Calculated properties

The (110) face of Li<sub>3</sub>Mg<sub>2</sub> (space group C2/m, #12) (9.1 Å thick film) was studied in DFT (r2SCAN), where its work function equals 3.22 eV.

The (100) face of Ni<sub>2</sub>InSb (space group Pmn2<sub>1</sub>, #31) (7.7 Å thick film) was studied in DFT (r2SCAN), where its work function equals 4.57 eV.

Within DFT (PBE), the (110) face of Fe<sub>3</sub>CoNi<sub>2</sub> (space group Pmmm, #47) (4.1 Å thick film) is found to have a work function of 4.74 eV.

The (0001) face of Pb<sub>3</sub>Sn (space group P6<sub>3</sub>/mmc, #194) (11.3 Å thick film) was studied in DFT (PBE), where its work function equals 3.87 eV.

A (10-10)-cut slab of NiTe (around 10 angstroms thick, outermost tellurium swapped out for sulfur) was studied in DFT (PBEsol), where its work function equals 5.33 eV.

Within DFT (PBE), the (10-10) surface of Ta2NbN3 (space group P-62m) (9.0 Å film) is found to have a work function of 4.73 eV.

The (001) face of WGeSi (space group Cmcm, #63) (11.6 Å thick film) was studied in DFT (PBE), where its work function equals 4.37 eV.

Within DFT (PBEsol), the (0001) surface of Ag2In3 (space group P-3m1) (5.8 Å film) (remark: doubtful) is found to have a work function of 4.13 eV.

Within DFT (PBEsol), the (100) face of MnAs (space group Pnma, #62) (10.8 Å thick film) is found to have a work function of 4.85 eV.

A 2D slab of WMoTe<sub>4</sub> (space group Pmn2<sub>1</sub>, #31) (4 layers thick) was studied in PBE+D3(BJ), where its work function equals 4.38 eV.

The (11-20) surface of ScAuGe (space group P63mc) (4.4 Å film) was studied in WC, where its work function equals 4.22 eV.

The (11-20) face of NaNbSe<sub>2</sub> (space group P6<sub>3</sub>/mmc, #194) (3.5 Å thick film) was studied in DFT (PBEsol) (remark: doubtful), where its work function equals 4.02 eV.

Within DFT (PBEsol), the (100) face of Nb<sub>3</sub>B<sub>2</sub> (space group P4/mbm, #127) (12.3 Å thick film) is found to have a work function of 3.97 eV. In the lab, Nb3B2 (P4/mbm) shows a work function of 3.35 eV (extrapolated to 0 K from linear high-temperature dependence).

Within DFT (PBE), the (010) surface of PtNiSi2 (space group Pmc21) (11.5 Å film) is found to have a work function of 4.79 eV.

A 2D slab of CuHFCl (space group R3m, #160) (4 layers thick) was studied in PBE+D3 (remark: doubtful), where its work function equals 8.93 eV.

Within DFT (r2SCAN), a 2D slab of ZrSnSe<sub>2</sub>Te<sub>2</sub> (space group Pm, #6) (1-layer) (remark: doubtful) is found to have a work function of 5.51 eV.

Within DFT (PBE), a (100) film of NbMo (about 8 Å thick, with Re for the outermost Mo) is found to have a work function of 3.88 eV.

Within WC, the (111) face of Cu3Au-type PdCu<sub>3</sub> (6.4 Å thick film) is found to have a work function of 5.01 eV.

Within rev-vdW-DF2, a (100)-cut slab of GaSb (around 11 angstroms thick, outermost antimony swapped out for bismuth) is found to have a work function of 4.15 eV.

Within DFT (LDA), a 2D slab of NbS<sub>2</sub> is found to have a work function of 6.33 eV.

The (010) surface of TiW (space group Cmmm) (6.8 Å film) was studied in DFT (PBE), where its work function equals 4.21 eV.

The (010) face of Ti<sub>3</sub>MoN<sub>2</sub> (space group Imm2, #44) (4.1 Å thick film) was studied in optB88-vdW, where its work function equals 3.39 eV.

The (101) face of W<sub>2</sub>Ni (space group I4/mmm, #139) (8.9 Å thick film) was studied in DFT (PBE), where its work function equals 3.90 eV.

Within optB88-vdW, the (100) surface of Ag2CoSn (space group P4/nmm) (6.1 Å film) is found to have a work function of 4.60 eV.

The (010) face of TaNbAsP (space group Imm2, #44) (6.9 Å thick film) was studied in DFT (PBE), where its work function equals 4.71 eV.

Within DFT (r2SCAN), the (110) face of LiBeIrCu (space group F-43m, #216) (7.8 Å thick film) is found to have a work function of 3.57 eV.

A 2D slab of Ni<sub>2</sub>P<sub>2</sub>As<sub>3</sub>F<sub>3</sub> (space group Cm, #8) (2 layers thick) was studied in rev-vdW-DF2 (remark: doubtful), where its work function equals 4.81 eV.

Within DFT (PBE), a (001) film of Cu (about 11 Å thick) is found to have a work function of 4.48 eV.

A (001)-cut slab of CoFe (around 8 Å thick, {110} surface in the parent cubic setting, substitutional Ru on the outermost Fe sites) was studied in AM05, where its work function equals 5.25 eV.

The (001) surface of delta′-Ti2N (space group I41/amd) (11.0 Å film) was studied in rev-vdW-DF2, where its work function equals 3.71 eV.

The (100) face of rutile VO<sub>2</sub> (4.5 Å thick film) was studied in DFT (LDA), where its work function equals 5.66 eV. As measured, VO2 (P21/c) has a work function of 4.81 eV.

The (110) face of α-LiBi (18.8 Å thick film) was studied in DFT (r2SCAN) (remark: doubtful: the k-mesh, or the interpolation on it, may be too coarse), where its work function equals 3.86 eV.